Computed values

* zinc blende InP, substitutional As on the In site, charge +2: r2SCAN + T-matrix (remark: not checked against measurements; the defect's scattering is probably a little low; a charged defect's resonance can depend on the cell's size) lowest resonant phonon-scattering frequency (sharp or broad, from the scattering phase shifts) 2.9 THz
* an O vacancy with added H near the interface of amorphous ZrO2 on amorphous Al2O3, 0.1 Å into the amorphous Al2O3 from interface 1: TASK (remark: one site in one model; the passivant doesn't stay bonded at the defect; the defect moves or rebonds away from this site; includes a wider rearrangement of the stack; the same calculation in HSE06 missed its lab check) transition level above valence band of amorphous ZrO2 (+3/+1) 3.28 eV
* reaction Ir(MeCp)(cod)* → Ir(cyclo[C(CH2)CHCHCHCH])(cod)* + H* on Ir(211) precovered with 5.5 H per nm², 1.82 nm² cell, cod: 1,5-cyclooctadiene: harmonic transition-state theory on r2SCAN+rVV10//rev-vdW-DF2 (remark: the same calculation in rev-vdW-DF2 missed its lab check on clean surfaces' barriers; the barrier may be far too high, as the path may not begin at the reactant's lowest pose; any barrier to entering the layer is left out; may be too fast, as any rise to the separated fragments isn't counted) log10 of the reaction probability per collision from the gas (300 °C, if the layer doesn't block it) 0.0
* θ-Al2O3 (C2/m), complex formed by an Al vacancy and substitutional Hf on the Al site, charge +1, spin 3/2, on the Al site with 4 O at a mean 1.77 Å and the Al site with 4 O at a mean 1.77 Å, about Cs symmetry, nucleus: O with 3 Al at 1.76 to 1.89 Å, 2.46 Å from the atom with the most spin, mean of 2 alike: hybrid DFT (HSE06) (remark: the ground state is unsure) net p spin on the atom (in its PAW sphere) 0.090 electrons
* reaction SiH* → H* + Si* on Si-terminated Mo3Si(110) precovered with 8.9 C per nm², 1.35 nm² cell: optB88-vdW//rev-vdW-DF2 (remark: the same calculation in rev-vdW-DF2 missed its lab check on clean surfaces' barriers; the barrier may be far too high, as the path may not begin at the reactant's lowest pose; the surface itself rearranges; the layer rearranges into a higher form than its reference, and a lower one may exist; may include a further rebuilding of the surface) energy of the transition state less that on the clean surface, both relative to the gas 1.31 eV
* amorphous In-Ga-Zn oxide (In:Ga:Zn = 2:1:3), Zn atom (bonded to 4 O; 3.47 Å from the defect) at interstitial H (charge -1; as a hydroxyl; nearest metals Zn at 2.5 Å, Ga at 2.7 Å, Zn at 2.7 Å, In at 2.9 Å and In at 2.9 Å): LAK on r2SCAN geometries (remark: such values missed their lab check; a learned potential made the glass; it may ionize in a larger cell; metals trap two of the electrons, and in HSE06 such forms are almost never as stable as charge +1; includes a lasting rearrangement of the glass) quadrupole coupling C_Q of ⁶⁷Zn 29.6 MHz
* RhSi (Pnma), substitutional Be on the Si site: optB86b-vdW on r2SCAN geometries (remark: not checked against measurements) solution energy (against bulk Be and bulk Si) 1.08 eV
* OCH3-functionalized α-cristobalite SiO2(101) (4.9 groups/nm²), surface O atom (bonded to H and Si; donating an H bond to S; 1.3 Å below the adsorbate-free surface's top heavy atom) beside reacted EtSH (split into C3H8S (with CH3 from the slab, with no bond to the surface) and H (on O)), coverage 0.61 per nm²: r2SCAN ΔSCF on r2SCAN+rVV10 geometries (remark: its lab check passed, but had no case like this; other products may be lower) core-level O 1s binding energy (from the vacuum level of the adsorbate-free surface, calibrated to one measured line) 536.53 eV, core-level O 1s binding-energy shift (relative to the substrate's own line) -0.32 eV, initial-state part of the O 1s shift (relative to the substrate's own line) -0.41 eV, final-state (screening) part of the O 1s shift (relative to the substrate's own line) 0.09 eV
* a-InGaZnO4 with OH coverage of 6.9 nm⁻², C atom (in C6H17HfN2O; bonded to 3 H and N; C-N 1.47 Å) of the adsorbed product of the step O-Hf(NEtMe)3* + H2O → O-Hf(NEtMe)2(OH)* + HNEtMe (earlier: Hf(NEtMe)4 binds at O-H and loses NEtMe as HNEtMe), coverage 0.86 per nm²: HSE06 ΔSCF on r2SCAN+rVV10 geometries (remark: not checked against measurements; one small patch, and a learned potential made the glass; the surface is metastable, as it has a lower form; the product may have lower forms) core-level C 1s binding-energy shift (relative to C bonded to 3 H and N in gaseous Hf(NEtMe)4, a mean over 4 such atoms) -0.78 eV
* adsorbed CH2CHC → adsorbed CHCHC + adsorbed H on θ-CuAl2(101) with Al/Cu termination: optB88-vdW//rev-vdW-DF2 (remark: not checked against measurements) reaction energy (each species adsorbed separately) 0.11 eV
* a-InGaZnO (In:Ga:Zn = 3:2:1), O atom (neighbours Ga at 1.85 Å (which has 3 O), Zn at 1.93 Å (4 O), In at 2.11 Å (5 O); 3.3 Å from the defect) at an O vacancy holding one H (charge 0; as H on metal; the missing O was bonded to 2 In, 1 Ga and 1 Zn; nearest metals Zn at 1.9 Å, Ga at 2.0 Å, In at 2.5 Å, In at 3.0 Å and In at 3.6 Å): DFT (r2SCAN) (remark: a learned potential made the glass; it may ionize in a larger cell; this form is never the stable one in HSE06) net s spin on the atom (in its PAW sphere) 0.012 electrons, net p spin on the atom (in its PAW sphere) 0.045 electrons
* Ga-Zn-O in the amorphous phase (Ga:Zn at. ratio 2:1), O atom (bonded to 2 Ga and 1 Zn; 2.54 Å from the defect) at an O vacancy with one H 3.5 Å away (charge -1; as H on metal; the missing O was bonded to 2 Ga and 1 Zn; the metals nearest to the vacant site are Ga at 1.3 Å, Ga at 1.8 Å, Zn at 2.1 Å, Ga at 3.2 Å and Ga at 3.5 Å): LAK on r2SCAN geometries (remark: such values missed their lab check; a learned potential made the glass; metals trap two of the electrons) quadrupole coupling C_Q of ¹⁷O 4.01 MHz
* a-InGaZnO (In:Ga:Zn = 1:4:1), O atom (neighbours Ga at 1.83 Å (which has 4 O), Ga at 1.89 Å (4 O), Ga at 1.92 Å (4 O); 2.22 Å from the defect) at an O vacancy (charge +2; the missing O was bonded to 3 Ga; nearest metals Ga at 2.0 Å, Ga at 2.1 Å, Ga at 2.2 Å, Ga at 2.9 Å and Ga at 3.5 Å), 1 eV broadening, energy scale calibrated to ZnO's measured peak: r2SCAN with a full core hole (remark: not checked against measurements; a learned potential made the glass; includes a lasting rearrangement of the glass) peak cross-section of the O K-edge absorption (1st of 3 peaks) 1.41 Mb, peak cross-section of the O K-edge absorption (2nd of 3 peaks) 0.85 Mb, peak cross-section of the O K-edge absorption (3rd of 3 peaks) 0.49 Mb
* a free-standing (211) film of 5 cation layers cut from antipolar orthorhombic (Pbca) HfO2, indexed on a 10.0 × 5.2 × 5.0 Å cell, at +3% biaxial strain, bare: r2SCAN+rVV10 (remark: not checked against measurements; it may have no barrier to the lower form; only metastable) surface energy (mean of both faces, relative to the equally strained crystal) 1.73 J/m2, energy relative to the bulk monoclinic (P21/c) phase without strain 611.2 meV per cation, energy above the lowest structure found for this film 43 meV per cation, magnitude of the difference between its faces' vacuum levels 0.70 eV
* Rh (Fm-3m), Cu-O pair (Cu on Rh's site and interstitial O), 108-site supercell, 3.17 Å apart, sharing 2 host neighbours, O beside 4 Rh: DFT (r2SCAN) shortest O-Rh distance 1.91 Å
* Zn4SeS3 (P-43m), Mo on Zn's site, an ordered alloy: DFT (r2SCAN) (remark: the spin is unsure) unpaired electrons (charge +2) 2, unpaired electrons (charge +1) 3, unpaired electrons (charge 0) 4, unpaired electrons (charge -1) 5, local moment on the Mo atom (charge +2, in its PAW sphere) 1.63 μB, local moment on the Mo atom (charge +1, in its PAW sphere) 2.34 μB
* Al3Y (P63/mmc), randomly placed Y vacancies, 6.2 per 100 lattice sites, or 25% of the Y sites: DFT (PBEsol) (remark: a cell changed shape, which a film might not allow) density of states at the Fermi level 0.36 states/(eV atom)
* sulfur on Ir sites in the IrAl(110) / Ta-terminated WC-type TaN(0001) coincidence interface, substituting on the most open Ir site, one solute atom per 1.14 nm², matched at 9:16 surface cells, rotated by 5.9°, TaN strained by -0.4% and -4.2%: DFT (r2SCAN) (remark: not checked against measurements; an idealized interface, with no sites tried inside the TaN) segregation energy from a substitutional site in bulk IrAl (negative if bound) -1.93 eV
* rutile GeO2 (P42/mnm) doped with Cl on 2.08% of the O sites (1.5×10²¹ cm⁻³), periodic array of neutral dopants, at the undoped r2SCAN lattice, no spin-orbit coupling: TASK on r2SCAN geometries (remark: the same calculation in HSE06 missed its lab check) rise of the absorption edge (undoped host with as many electrons in rigid bands) 1.458 eV, optical effective mass (undoped host with as many electrons in rigid bands) 0.500 m_e, unscreened plasma energy (undoped host with as many electrons in rigid bands) 2.03 eV
* BP (F-43m) with Te on 3.12% of the P sites (1.3×10²¹ cm⁻³), periodic array of neutral dopants, at the undoped r2SCAN lattice, no spin-orbit coupling: DFT (r2SCAN) (remark: the same calculation in HSE06 missed its lab check) computed change in the band gap on doping (between the host-like band edges) -0.050 eV
* amorphous In-Ga-Zn oxide (In:Ga:Zn = 3:1:1), O atom (neighbours In at 2.03 Å (which has 5 O), In at 2.04 Å (5 O), In at 2.16 Å (6 O); 3.88 Å from the defect) at an O vacancy (charge 0; the missing O was bonded to 1 In and 2 Ga; nearest metals In at 1.4 Å, Ga at 1.8 Å, Ga at 2.3 Å, In at 3.5 Å and In at 3.5 Å), 1 eV broadening, energy scale calibrated to ZnO's measured peak: LAK with a full core hole on r2SCAN geometries (remark: such values missed their lab check; a learned potential made the glass; it may ionize in a larger cell) onset of the O K-edge absorption (where the cross-section reaches 0.25 Mb) 531.03 eV, centroid of the O K-edge absorption (over 528 to 548 eV) 538.51 eV, peak energy of the O K-edge absorption (1st of 4 peaks) 532.6 eV, peak energy of the O K-edge absorption (2nd of 4 peaks) 536.8 eV, peak energy of the O K-edge absorption (3rd of 4 peaks) 539.5 eV, peak energy of the O K-edge absorption (4th of 4 peaks) 542.0 eV
* the second intermediate in the aqueous cleavage of the Si-O bond of Si(NH2)3-OSiH3 (a cluster model of silicon oxynitride) by HF2⁻ with NH4⁺, 3 further explicit waters, etchant at 1 mol/L, its parts already together, associative path; at this point: adduct: ωB97M-V/SMD//B3LYP-D4 Si-O Wiberg bond order (bond to the leaving group) 0.70, intrinsic atomic orbital charge on the central Si 1.83 e, intrinsic atomic orbital charge on the leaving O -1.01 e, Si-F Wiberg bond order (new bond) 0.50
* amorphous In-Zn oxide (In:Zn = 2:1), O atom (bonded to 3 In at 2.06 to 2.14 Å), defect-free, quenched sample 8: LAK on r2SCAN geometries (remark: such values missed their lab check; a learned potential made the glass) quadrupole coupling C_Q of ¹⁷O 4.53 MHz
* Si36F8O68 model of FSG (SiOF) containing 7 atom % F, reaction Si-F + H2S → Si-SH + HF of one molecule with one Si-F bond, at one 1.58 Å bond picked as typical, with the attacked Si bonded to F at 1.58, O at 1.60, O at 1.60 and O at 1.62 Å, and the leaving F to 1 Si: rev-vdW-DF2 on r2SCAN+rVV10 geometries (remark: barely checked against measurements; the glass is a bond-switching model; probably about 0.2 eV too low, to judge by coupled cluster on molecules) transition-state energy (relative to the free gas and the empty glass) 1.61 eV, activation barrier (from the molecule's lowest state beside the bond) 2.06 eV
* bare Ru(0001), band of the antisymmetric W-F stretch of F bonded to W (one mode per cell) at the reacting site before the step WF4* → WF3* + F* (earlier: WF6 dissociates at its bond to F, then the fragment gives F to the face), 1.0 nm² cell: DFT (PBEsol) mean length of the stretching bonds 1.846 Å
* a-InGaZnO (In:Ga:Zn = 2:3:1), O atom (of a hydroxyl; neighbours Ga at 1.91 Å (which has 5 O), In at 2.16 Å (6 O); H at 0.979 Å; 0.98 Å from the defect) at interstitial H (charge +1; as a hydroxyl; nearest metals Ga at 2.4 Å, Ga at 2.7 Å, In at 2.7 Å, Zn at 2.8 Å and Ga at 2.9 Å), 1 eV broadening, energy scale calibrated to ZnO's measured peak: r2SCAN with a full core hole (remark: not checked against measurements; a learned potential made the glass) peak cross-section of the O K-edge absorption (1st of 3 peaks) 1.25 Mb, peak cross-section of the O K-edge absorption (2nd of 3 peaks) 1.05 Mb, peak cross-section of the O K-edge absorption (3rd of 3 peaks) 0.50 Mb
* As2Se3 (amorphous), reaction As-Se + HCl → As-Cl + H-Se of one molecule with one As-Se bond, at one 2.43 Å bond picked for a low transition state and for a low product, with the attacked As bonded to 3 Se, and the leaving Se to 2 As at an angle of 88° to the bond: r2SCAN+rVV10 (remark: barely checked against measurements; a learned potential made the glass; probably about 0.2 eV too low, to judge by coupled cluster on molecules; the highest of 2 saddles; a higher saddle may lie on the way) transition-state energy (relative to the free gas and the empty glass) 0.44 eV, activation barrier (from the molecule's lowest state beside the bond) 0.50 eV
* In-Ga-O in the amorphous phase (In:Ga at. ratio 2:1), O atom (of those within 4 Å) whose 1s level changes most at an O vacancy (charge +2): r2SCAN with a full core hole (remark: such values missed their lab check; a learned potential made the glass; some sites aren't minima in HSE06; some sites include a lasting rearrangement of the glass) shift of the onset of the O K-edge absorption (relative to the same atom without the defect, mean over 35 sites) -0.10 eV, shift of the onset of the O K-edge absorption (relative to the same atom without the defect, lowest of 35 sites) -1.03 eV, shift of the onset of the O K-edge absorption (relative to the same atom without the defect, highest of 35 sites) 0.80 eV, scatter (1σ) of the shift of the onset of the O K-edge absorption (over 35 sites) 0.44 eV, shift of the onset of the O K-edge absorption (relative to the same atom without the defect, mean over the 11 sites where it's bonded to 2 In and 1 Ga) -0.25 eV, shift of the onset of the O K-edge absorption (relative to the same atom without the defect, mean over the 7 sites where it's bonded to 2 In and 2 Ga) -0.03 eV
* m-phase Hf0.5Zr0.5O2 (P21/c) containing barium at 3.12% and tungsten at 3.12% of all cations, stress-free, one quasi-random Hf15Zr15BaWO64 cell: DFT-LDA (remark: not checked against measurements) shortest edge of the pseudocubic cell 5.082 Å, middle edge of the pseudocubic cell 5.183 Å, longest edge of the pseudocubic cell 5.212 Å
* the (50-53) twin boundary in WC-type TaN: RPBE (remark: not checked against measurements; a lower structure may exist) grain boundary energy 2.316 J/m²
* clean (111) surface of Cu2O, surface O atom (bonded to 3 Cu, and to B of the adsorbate; 0.1 Å below the adsorbate-free surface's top heavy atom) beside reacted B2H6 (rearranged), coverage 0.81 per nm²: HSE06 ΔSCF on r2SCAN+rVV10 geometries (remark: its lab check passed, but had no case like this; another termination may be more stable; the surface is metastable, as it has a lower form; includes a rearrangement of the slab; other products may be lower) core-level O 1s binding energy (from the vacuum level of the adsorbate-free surface, calibrated to one measured line) 536.87 eV, core-level O 1s binding-energy shift (relative to the substrate's own line) 1.20 eV
* elementary step HCl* → Cl* + H* on the Si-terminated TaSi2(10-12) surface bearing 5.2 pre-adsorbed Cl per nm², 1.53 nm² cell: optB88-vdW//rev-vdW-DF2 (remark: the same calculation in rev-vdW-DF2 missed its lab check on clean surfaces' barriers; any barrier to entering the layer is left out) energy of the transition state relative to the gas-phase reactant -0.05 eV